Simulation summary

According to r2SCANh, niningerite (magnesium sulphide) has a computed least direct gap of 5.24 eV.